Calculated properties

PBEsol run on zinc-blende GaP, interstitial carbon atom, charge +1, 1 unpaired electron (remark: from a small supercell, whose images affect the defect strongly) finished: C self-force constant along the softest principal axis = 2.8 eV/Å², on-site force constant of C along the intermediate principal axis = 20.9 eV/Å², on-site force constant of C along the stiffest direction = 31.8 eV/Å²